First-principles data

When CsNO3 (R32) is calculated with DFT (LDA), the elastic constant C44 is 0.00 GPa.